Calculated properties

| formula | symmetry | system | functional | ΔEf [eV] |
|---|---|---|---|---|
| Sc2Rh4ZnGa | P4/mmm | neutral Rh-on-Ga antisite, 32-atom cell, from the pure elements | r²SCAN+SOC | 3.0 |
| Rb2PdF2Cl2 | Pmm2 | neutral Cl interstitial, 28-atom cell, from the pure elements | SevenNet-0 (machine-learned potential) | 0.1 |
| Li2CaGe | Fm-3m | neutral Ge vacancy, 64-atom cell, from the pure elements | DFT (r2SCAN) | 4.5 |
| orthorhombic Sb1 Sc4 Te3 | Cmmm | neutral scandium vacancy (next to 1 Sb and 5 Te), 32-atom cell, chemical potentials of the pure elements | PET-OMat-S (machine-learned potential) | 0.2 |